DFT results

formula  case  theory  remark  excess s-electron population in the atomic sphere over that of the same atom in the absence of the defect
amorphous InGaZnO4 of low density (5.53 g/cm³)  In atom (with a share of the trapped electrons; neighbours O at 2.18, 2.20, 2.22 and 2.25 Å; nearest metal In at 2.80 Å; 2.76 Å from the defect) at interstitial H (charge -1; as a hydroxyl; nearest metals Ga at 2.4 Å, In at 2.6 Å, In at 2.8 Å, Ga at 2.8 Å and In at 2.8 Å)  r2SCAN  a learned potential made the glass; the structure isn't a minimum in HSE06; metals trap two of the electrons, and in HSE06 such forms are almost never as stable as charge +1; includes a lasting rearrangement of the glass  0.11
non-crystalline Ga2O3  Ga atom (with a share of the trapped electrons; neighbours O at 1.83, 1.89 and 1.97 Å; nearest metal Ga at 2.45 Å; 1.73 Å from the defect) at an O vacancy (charge 0; the missing O was bonded to 3 Ga; nearest metals Ga at 1.3 Å, Ga at 1.7 Å, Ga at 3.0 Å, Ga at 3.2 Å and Ga at 3.3 Å)  r2SCAN  a learned potential made the glass; includes a lasting rearrangement of the glass  0.10